Relaxed structures from a DFT study of Na on Ga's site at the threading edge (a-type) dislocation in GaN (P63mc)

They can include metastable forms and reference structures, such as a clean host or a free molecule. Learned potentials proposed many of the starting structures, and made any amorphous part.

The defect in the dipole's cell (Ga339N340Na, net moment 2 μB), relaxed in r2SCAN:
680
Lattice="27.1075 0 -0.0001 1.6682 27.6389 -0.0003 0 0 10.3674" pbc="T T T"
Ga 19.483 0.198 0.002
Ga 22.839 0.235 0.001
Ga 16.124 0.288 0.002
Ga 26.234 0.382 0.001
Ga 12.727 0.488 0.002
Ga 2.532 0.56 0.001
Ga 5.94 0.698 0
Ga 9.317 0.671 0.001
Ga 7.634 3.456 -0.001
Ga 19.621 11.159 -0.001
Ga 23.856 19.733 0.001
Ga 18.46 19.756 0.005
Ga 26.861 19.942 0.001
Ga 15.461 19.971 0.008
Ga 2.852 20.09 0.002
Ga 12.362 20.102 0.008
Ga 21.132 22.331 0.043
Ga 24.715 22.533 0.004
Ga 17.575 22.569 0.006
Ga 28.105 22.724 -0.001
Ga 14.206 22.769 0.001
Ga 7.575 22.943 0.014
Ga 10.937 22.918 0.016
Ga 19.441 25.138 0.007
Ga 22.846 25.113 0.006
Ga 16.019 25.348 0.004
Ga 26.275 25.284 0.003
Ga 2.568 25.46 0.001
Ga 5.925 25.605 0.003
Ga 9.282 25.628 0
Ga 12.646 25.551 0.005
Ga 21.163 19.186 0.129
N 18.025 8.426 1.947
N 21.158 8.381 1.947
N 24.296 8.431 1.946
N 14.93 8.56 1.946
N 27.402 8.573 1.944
N 3.316 8.797 1.934
N 11.912 8.773 1.937
N 6.133 9.192 1.885
N 9.093 9.169 1.888
N 19.625 11.174 1.938
N 22.693 11.173 1.938
N 16.586 11.305 1.939
N 25.738 11.305 1.938
N 1.623 11.536 1.936
N 13.597 11.524 1.938
N 4.558 11.826 1.92
N 10.666 11.811 1.921
N 7.617 11.937 1.915
N 21.158 13.917 1.928
N 18.144 14.031 1.932
N 24.176 14.021 1.93
N 15.176 14.285 1.938
N 27.146 14.282 1.937
N 3.018 14.523 1.932
N 12.203 14.514 1.935
N 6.068 14.652 1.93
N 9.158 14.652 1.927
N 19.675 16.713 1.917
N 22.642 16.698 1.914
N 16.754 17.038 1.939
N 25.564 17.021 1.936
N 1.451 17.245 1.938
N 13.764 17.253 1.936
N 4.509 17.383 1.933
N 7.609 17.43 1.936
N 10.715 17.386 1.939
N 21.165 19.48 1.921
N 18.427 19.778 1.933
N 23.89 19.756 1.93
N 15.434 19.978 1.944
N 26.882 19.951 1.939
N 2.87 20.089 1.945
N 12.345 20.108 1.948
N 6.023 20.166 1.944
N 19.483 0.173 1.968
N 22.836 0.206 1.967
N 16.128 0.26 1.969
N 26.232 0.347 1.964
N 2.533 0.522 1.965
N 12.729 0.453 1.968
N 9.319 0.645 1.972
N 5.941 0.672 1.971
N 17.842 2.919 1.962
N 21.154 2.891 1.961
N 24.483 2.95 1.961
N 14.502 3.034 1.964
N 0.748 3.086 1.962
N 11.099 3.233 1.969
N 4.168 3.272 1.967
N 7.635 3.444 1.982
N 19.529 5.626 1.956
N 22.787 5.633 1.956
N 16.266 5.697 1.958
N 26.067 5.717 1.957
N 12.964 5.846 1.963
N 2.286 5.876 1.96
N 5.703 6.149 1.971
N 9.56 6.117 1.973
N 21.135 22.318 2.003
N 17.573 22.541 1.97
N 24.718 22.505 1.968
N 14.198 22.75 1.96
N 28.111 22.699 1.957
N 4.321 22.836 1.954
N 7.609 22.902 1.96
N 10.899 22.874 1.962
N 19.444 25.113 1.977
N 22.844 25.087 1.976
N 26.273 25.25 1.966
N 16.021 25.316 1.969
N 2.568 25.428 1.962
N 12.635 25.514 1.966
N 5.936 25.57 1.963
N 9.283 25.601 1.962
N 9.197 20.186 2.128
Ga 19.492 2.024 2.592
Ga 16.151 2.11 2.593
Ga 22.828 2.054 2.592
Ga 26.197 2.184 2.593
Ga 12.764 2.299 2.595
Ga 2.493 2.361 2.595
Ga 5.926 2.532 2.598
Ga 9.337 2.506 2.598
Ga 21.158 4.733 2.591
Ga 17.88 4.762 2.591
Ga 24.446 4.789 2.59
Ga 0.661 4.92 2.591
Ga 14.58 4.876 2.591
Ga 4.056 5.11 2.595
Ga 11.205 5.074 2.596
Ga 7.645 5.311 2.634
Ga 16.431 7.535 2.593
Ga 19.577 7.465 2.592
Ga 22.743 7.471 2.592
Ga 25.898 7.553 2.591
Ga 1.9 7.699 2.592
Ga 13.331 7.674 2.593
Ga 4.909 7.91 2.591
Ga 10.318 7.886 2.593
Ga 21.159 10.212 2.591
Ga 18.067 10.259 2.592
Ga 24.253 10.264 2.591
Ga 15.02 10.401 2.591
Ga 27.308 10.412 2.59
Ga 3.194 10.637 2.585
Ga 12.029 10.618 2.586
Ga 6.112 10.982 2.584
Ga 9.112 10.965 2.585
Ga 19.622 12.993 2.589
Ga 22.694 12.992 2.589
Ga 16.588 13.137 2.589
Ga 25.735 13.135 2.588
Ga 1.606 13.379 2.585
Ga 13.613 13.371 2.587
Ga 4.577 13.638 2.587
Ga 10.643 13.628 2.586
Ga 7.614 13.739 2.585
Ga 21.155 15.718 2.584
Ga 18.125 15.847 2.586
Ga 24.192 15.835 2.584
Ga 15.185 16.131 2.587
Ga 27.135 16.124 2.586
Ga 12.196 16.349 2.584
Ga 3.022 16.352 2.586
Ga 6.074 16.478 2.581
Ga 9.15 16.48 2.577
Ga 19.711 18.517 2.573
Ga 22.607 18.497 2.57
Ga 16.856 18.882 2.592
Ga 25.459 18.861 2.588
Ga 1.367 19.078 2.589
Ga 13.842 19.088 2.588
Ga 4.473 19.213 2.582
Ga 10.733 19.23 2.596
Ga 7.629 19.272 2.59
Ga 19.221 21.499 2.581
Ga 23.065 21.466 2.579
Ga 15.809 21.785 2.585
Ga 26.49 21.752 2.581
Ga 2.705 21.912 2.585
Ga 12.508 21.933 2.585
Ga 5.983 21.993 2.581
Ga 9.243 21.992 2.607
Ga 21.14 24.187 2.592
Ga 24.602 24.336 2.589
Ga 17.682 24.377 2.591
Ga 28.02 24.526 2.589
Ga 14.28 24.583 2.591
Ga 4.283 24.667 2.59
Ga 7.615 24.736 2.59
Ga 10.936 24.709 2.591
Ga 22.831 26.949 2.592
Ga 19.46 26.976 2.593
Ga 26.232 27.089 2.592
Ga 16.058 27.161 2.593
Ga 2.533 27.262 2.592
Ga 5.93 27.412 2.593
Ga 9.291 27.448 2.593
Ga 12.657 27.36 2.594
Ga 7.606 8.454 2.716
N 21.159 4.748 4.548
N 17.883 4.776 4.549
N 24.443 4.808 4.548
N 0.654 4.943 4.549
N 16.439 7.531 4.538
N 19.58 7.466 4.539
N 22.741 7.473 4.538
N 25.89 7.552 4.536
N 1.879 7.688 4.53
N 13.35 7.661 4.533
N 4.872 7.883 4.519
N 10.352 7.858 4.523
N 7.604 8.156 4.508
N 18.063 10.248 4.533
N 21.159 10.205 4.533
N 24.258 10.254 4.532
N 15.014 10.381 4.532
N 27.315 10.394 4.53
N 3.202 10.617 4.525
N 12.021 10.596 4.527
N 6.126 10.938 4.501
N 9.097 10.919 4.504
N 19.615 12.979 4.526
N 22.7 12.978 4.525
N 16.572 13.114 4.527
N 25.75 13.114 4.526
N 13.6 13.346 4.529
N 1.62 13.357 4.528
N 4.59 13.613 4.519
N 10.629 13.601 4.52
N 7.612 13.715 4.514
N 21.154 15.696 4.512
N 18.107 15.82 4.517
N 24.209 15.809 4.515
N 15.178 16.108 4.531
N 27.143 16.103 4.529
N 3.029 16.333 4.528
N 12.194 16.323 4.525
N 6.071 16.457 4.52
N 9.147 16.456 4.515
N 22.636 18.444 4.481
N 19.679 18.463 4.485
N 25.449 18.842 4.528
N 16.867 18.861 4.532
N 1.361 19.066 4.536
N 13.856 19.074 4.534
N 4.463 19.206 4.531
N 2.699 21.924 4.548
N 12.517 21.946 4.545
N 5.978 22.012 4.538
N 19.492 2.045 4.556
N 16.15 2.133 4.557
N 22.829 2.078 4.555
N 26.197 2.216 4.553
N 12.762 2.328 4.56
N 2.494 2.394 4.558
N 9.334 2.53 4.569
N 5.928 2.556 4.568
N 14.586 4.893 4.551
N 4.05 5.136 4.558
N 11.209 5.098 4.56
N 7.641 5.322 4.593
N 7.595 19.247 4.561
N 10.768 19.201 4.565
N 19.219 21.518 4.568
N 23.066 21.49 4.566
N 15.817 21.792 4.557
N 26.481 21.763 4.553
N 9.247 22.043 4.583
N 21.139 24.196 4.574
N 17.68 24.407 4.562
N 24.602 24.369 4.56
N 14.28 24.609 4.557
N 28.019 24.557 4.554
N 4.284 24.694 4.553
N 10.939 24.735 4.552
N 7.614 24.763 4.55
N 19.459 26.997 4.563
N 22.831 26.971 4.562
N 26.234 27.122 4.556
N 16.054 27.192 4.56
N 2.535 27.297 4.556
N 5.932 27.442 4.558
N 12.653 27.388 4.561
N 9.291 27.472 4.56
Ga 19.483 0.197 5.185
Ga 22.839 0.234 5.184
Ga 16.123 0.287 5.185
Ga 26.235 0.382 5.184
Ga 12.723 0.484 5.185
Ga 2.536 0.556 5.184
Ga 5.941 0.695 5.184
Ga 9.316 0.669 5.184
Ga 17.842 2.939 5.182
Ga 21.156 2.912 5.182
Ga 24.485 2.975 5.181
Ga 0.748 3.117 5.181
Ga 14.501 3.06 5.182
Ga 4.168 3.307 5.181
Ga 11.096 3.265 5.182
Ga 7.634 3.456 5.183
Ga 19.531 5.635 5.18
Ga 22.787 5.644 5.179
Ga 16.27 5.705 5.178
Ga 26.064 5.729 5.177
Ga 2.28 5.889 5.171
Ga 12.97 5.856 5.173
Ga 9.557 6.142 5.17
Ga 5.706 6.179 5.168
Ga 18.026 8.418 5.182
Ga 21.159 8.377 5.181
Ga 24.296 8.425 5.181
Ga 14.933 8.545 5.182
Ga 27.399 8.56 5.18
Ga 3.308 8.776 5.178
Ga 11.919 8.751 5.18
Ga 6.162 9.137 5.156
Ga 9.06 9.113 5.159
Ga 19.62 11.159 5.183
Ga 22.697 11.159 5.182
Ga 16.574 11.285 5.182
Ga 25.749 11.287 5.181
Ga 1.635 11.514 5.177
Ga 13.585 11.502 5.178
Ga 4.578 11.8 5.172
Ga 10.644 11.784 5.173
Ga 7.616 11.914 5.17
Ga 21.157 13.895 5.182
Ga 18.127 14.005 5.182
Ga 24.192 13.997 5.181
Ga 15.158 14.261 5.178
Ga 27.164 14.259 5.177
Ga 3.036 14.503 5.177
Ga 12.183 14.494 5.177
Ga 6.076 14.641 5.174
Ga 9.149 14.64 5.174
Ga 19.658 16.668 5.181
Ga 22.658 16.654 5.18
Ga 16.742 17.015 5.18
Ga 25.575 17.001 5.179
Ga 1.462 17.227 5.181
Ga 13.75 17.234 5.182
Ga 4.519 17.374 5.179
Ga 7.611 17.414 5.17
Ga 10.705 17.366 5.173
Ga 23.859 19.732 5.184
Ga 18.456 19.753 5.186
Ga 26.868 19.941 5.184
Ga 15.445 19.964 5.184
Ga 2.869 20.086 5.181
Ga 12.352 20.104 5.178
Ga 6.02 20.169 5.173
Ga 9.195 20.173 5.154
Ga 21.131 22.331 5.227
Ga 24.716 22.532 5.188
Ga 17.572 22.567 5.189
Ga 28.109 22.722 5.182
Ga 14.197 22.766 5.183
Ga 4.324 22.852 5.18
Ga 7.605 22.917 5.174
Ga 10.904 22.889 5.175
Ga 19.44 25.137 5.191
Ga 22.846 25.112 5.19
Ga 16.015 25.346 5.187
Ga 26.276 25.283 5.186
Ga 2.572 25.459 5.184
Ga 12.63 25.538 5.183
Ga 5.94 25.593 5.182
Ga 9.282 25.62 5.183
Ga 21.163 19.186 5.31
N 26.231 0.347 7.147
N 2.533 0.522 7.148
N 17.842 2.919 7.146
N 21.154 2.891 7.145
N 24.483 2.95 7.145
N 14.502 3.034 7.148
N 0.748 3.086 7.145
N 19.529 5.626 7.14
N 22.787 5.633 7.139
N 16.266 5.697 7.142
N 26.067 5.717 7.14
N 12.964 5.846 7.146
N 2.286 5.876 7.144
N 18.025 8.426 7.13
N 21.158 8.381 7.13
N 24.296 8.431 7.129
N 14.93 8.56 7.129
N 27.402 8.573 7.127
N 3.316 8.797 7.117
N 11.912 8.773 7.121
N 6.133 9.192 7.069
N 9.093 9.169 7.072
N 19.625 11.174 7.122
N 22.693 11.173 7.122
N 16.586 11.305 7.123
N 25.738 11.305 7.122
N 1.623 11.536 7.12
N 13.597 11.524 7.121
N 4.558 11.826 7.103
N 10.666 11.81 7.105
N 7.616 11.936 7.098
N 21.158 13.917 7.111
N 18.144 14.031 7.116
N 24.176 14.021 7.114
N 15.176 14.285 7.122
N 27.146 14.282 7.12
N 3.018 14.524 7.115
N 12.203 14.514 7.115
N 9.157 14.649 7.112
N 6.068 14.652 7.11
N 19.674 16.713 7.101
N 22.642 16.698 7.098
N 16.754 17.038 7.122
N 25.564 17.021 7.119
N 1.452 17.245 7.122
N 13.76 17.255 7.125
N 4.513 17.385 7.121
N 7.613 17.409 7.101
N 10.709 17.366 7.105
N 21.165 19.481 7.104
N 18.428 19.778 7.117
N 23.889 19.756 7.114
N 15.434 19.977 7.125
N 26.882 19.951 7.122
N 2.871 20.089 7.125
N 12.356 20.117 7.116
N 6.011 20.177 7.111
N 9.194 20.176 7.143
N 28.11 22.699 7.141
N 4.32 22.837 7.139
N 14.199 22.75 7.145
N 7.594 22.906 7.126
N 10.914 22.879 7.128
N 26.273 25.25 7.15
N 2.568 25.428 7.145
N 12.634 25.514 7.148
N 5.937 25.57 7.145
N 9.282 25.597 7.149
N 19.483 0.173 7.152
N 22.836 0.206 7.15
N 16.128 0.26 7.152
N 12.729 0.453 7.152
N 9.318 0.645 7.155
N 5.941 0.671 7.154
N 11.099 3.233 7.153
N 4.168 3.272 7.151
N 7.635 3.444 7.165
N 5.703 6.148 7.155
N 9.56 6.117 7.157
N 21.135 22.318 7.186
N 17.573 22.541 7.154
N 24.718 22.505 7.151
N 19.444 25.113 7.161
N 22.844 25.087 7.16
N 16.021 25.317 7.152
Ga 7.589 19.243 7.745
Ga 10.766 19.202 7.743
Ga 9.244 22.031 7.71
Ga 19.492 2.024 7.776
Ga 16.151 2.11 7.776
Ga 22.828 2.054 7.775
Ga 26.197 2.184 7.776
Ga 12.764 2.299 7.778
Ga 2.493 2.361 7.778
Ga 5.926 2.531 7.781
Ga 9.336 2.506 7.782
Ga 21.158 4.733 7.775
Ga 17.88 4.762 7.775
Ga 24.446 4.789 7.774
Ga 0.66 4.92 7.774
Ga 14.58 4.876 7.775
Ga 4.056 5.11 7.778
Ga 11.205 5.074 7.779
Ga 7.645 5.311 7.818
Ga 16.431 7.535 7.776
Ga 19.577 7.465 7.776
Ga 22.743 7.471 7.775
Ga 25.898 7.554 7.775
Ga 1.899 7.699 7.775
Ga 13.331 7.674 7.777
Ga 4.909 7.91 7.774
Ga 10.318 7.885 7.776
Ga 21.159 10.212 7.775
Ga 18.067 10.26 7.776
Ga 24.253 10.264 7.775
Ga 15.02 10.4 7.774
Ga 27.308 10.412 7.773
Ga 3.194 10.636 7.768
Ga 12.029 10.618 7.77
Ga 6.111 10.981 7.767
Ga 9.112 10.965 7.768
Ga 19.621 12.993 7.773
Ga 22.694 12.992 7.772
Ga 16.587 13.137 7.772
Ga 25.735 13.135 7.772
Ga 1.606 13.38 7.769
Ga 13.613 13.37 7.769
Ga 4.577 13.638 7.769
Ga 10.644 13.626 7.769
Ga 7.612 13.737 7.767
Ga 21.155 15.718 7.767
Ga 18.125 15.847 7.769
Ga 24.192 15.835 7.768
Ga 15.184 16.131 7.77
Ga 27.136 16.124 7.769
Ga 12.195 16.345 7.773
Ga 3.023 16.352 7.77
Ga 6.076 16.474 7.772
Ga 9.15 16.472 7.768
Ga 19.711 18.517 7.755
Ga 22.607 18.497 7.753
Ga 16.856 18.882 7.773
Ga 25.459 18.861 7.771
Ga 1.368 19.079 7.771
Ga 13.843 19.092 7.776
Ga 4.472 19.216 7.772
Ga 19.221 21.5 7.764
Ga 23.064 21.467 7.762
Ga 15.81 21.784 7.765
Ga 26.489 21.752 7.764
Ga 2.704 21.911 7.766
Ga 12.51 21.935 7.768
Ga 5.98 21.996 7.767
Ga 21.14 24.187 7.775
Ga 24.602 24.336 7.773
Ga 17.682 24.377 7.774
Ga 28.019 24.526 7.772
Ga 14.281 24.584 7.773
Ga 4.283 24.668 7.771
Ga 7.611 24.736 7.771
Ga 10.94 24.709 7.772
Ga 22.831 26.949 7.776
Ga 19.46 26.976 7.776
Ga 26.232 27.089 7.776
Ga 16.058 27.162 7.776
Ga 2.532 27.262 7.776
Ga 5.929 27.412 7.774
Ga 9.291 27.447 7.775
Ga 12.657 27.36 7.775
Ga 7.606 8.453 7.899
N 7.406 19.133 9.622
N 10.956 19.084 9.627
N 9.253 22.327 9.626
N 19.492 2.045 9.74
N 16.15 2.134 9.741
N 22.829 2.078 9.738
N 26.197 2.216 9.737
N 12.763 2.33 9.743
N 2.493 2.397 9.741
N 21.159 4.748 9.732
N 17.884 4.776 9.733
N 24.443 4.808 9.731
N 0.653 4.943 9.732
N 14.586 4.894 9.735
N 4.049 5.136 9.742
N 11.209 5.098 9.744
N 16.439 7.53 9.721
N 19.58 7.466 9.723
N 22.741 7.473 9.722
N 25.889 7.552 9.719
N 1.878 7.687 9.714
N 13.35 7.66 9.716
N 4.871 7.882 9.703
N 10.352 7.856 9.706
N 7.603 8.154 9.691
N 18.064 10.248 9.717
N 21.159 10.205 9.716
N 24.257 10.254 9.716
N 15.015 10.378 9.715
N 27.314 10.394 9.714
N 3.2 10.614 9.708
N 12.021 10.593 9.711
N 6.125 10.936 9.685
N 9.097 10.915 9.687
N 19.615 12.979 9.709
N 22.7 12.978 9.709
N 16.574 13.114 9.711
N 25.749 13.114 9.709
N 13.604 13.338 9.712
N 1.619 13.356 9.711
N 4.585 13.605 9.701
N 10.629 13.595 9.703
N 7.612 13.709 9.697
N 21.154 15.696 9.696
N 18.108 15.82 9.701
N 24.208 15.809 9.699
N 15.182 16.105 9.713
N 27.141 16.102 9.712
N 3.025 16.331 9.711
N 12.205 16.297 9.713
N 6.059 16.429 9.709
N 9.147 16.452 9.71
N 22.634 18.444 9.664
N 19.679 18.463 9.668
N 25.444 18.841 9.711
N 16.873 18.859 9.714
N 1.351 19.065 9.718
N 13.882 19.074 9.722
N 4.433 19.208 9.719
N 23.065 21.491 9.749
N 15.822 21.795 9.739
N 26.479 21.764 9.737
N 2.693 21.926 9.731
N 12.519 21.948 9.735
N 5.977 22.011 9.73
N 17.682 24.408 9.745
N 24.601 24.369 9.743
N 14.284 24.611 9.74
N 28.016 24.558 9.737
N 4.281 24.696 9.736
N 7.603 24.786 9.735
N 10.952 24.76 9.737
N 19.459 26.998 9.747
N 22.831 26.971 9.746
N 26.233 27.123 9.74
N 16.055 27.194 9.743
N 2.534 27.298 9.739
N 5.93 27.448 9.741
N 12.656 27.395 9.743
N 9.291 27.477 9.742
N 9.334 2.532 9.752
N 5.927 2.557 9.751
N 7.641 5.322 9.776
N 19.22 21.519 9.751
N 21.139 24.196 9.758
Ga 6.162 9.135 10.34
Ga 9.059 9.11 10.342
Na 9.191 20.21 10.301
Ga 17.842 2.94 10.366
Ga 21.156 2.912 10.366
Ga 24.484 2.975 10.365
Ga 0.747 3.118 10.365
Ga 14.502 3.061 10.366
Ga 4.168 3.308 10.365
Ga 11.097 3.266 10.365
Ga 19.531 5.635 10.364
Ga 22.787 5.644 10.363
Ga 16.271 5.705 10.362
Ga 26.063 5.73 10.36
Ga 2.279 5.889 10.355
Ga 12.97 5.856 10.357
Ga 9.557 6.142 10.353
Ga 5.706 6.179 10.352
Ga 18.026 8.418 10.366
Ga 21.159 8.377 10.365
Ga 24.296 8.425 10.365
Ga 14.933 8.544 10.365
Ga 27.398 8.56 10.364
Ga 11.919 8.75 10.363
Ga 3.307 8.774 10.362
Ga 22.697 11.159 10.366
Ga 16.574 11.284 10.365
Ga 25.749 11.287 10.365
Ga 1.634 11.514 10.361
Ga 13.586 11.497 10.362
Ga 4.577 11.794 10.356
Ga 10.644 11.779 10.357
Ga 7.616 11.91 10.354
Ga 21.157 13.894 10.366
Ga 18.127 14.004 10.366
Ga 24.192 13.997 10.365
Ga 15.158 14.259 10.362
Ga 27.164 14.259 10.361
Ga 3.036 14.501 10.361
Ga 12.186 14.478 10.364
Ga 6.072 14.624 10.362
Ga 9.149 14.634 10.358
Ga 19.659 16.667 10.366
Ga 22.657 16.654 10.364
Ga 16.743 17.014 10.366
Ga 25.574 17 10.363
Ga 1.46 17.227 10.365
Ga 13.751 17.231 10.362
Ga 4.517 17.372 10.358
Ga 7.6 17.407 10.361
Ga 10.716 17.356 10.365
Ga 6.009 20.16 10.366
Ga 4.317 22.853 10.365
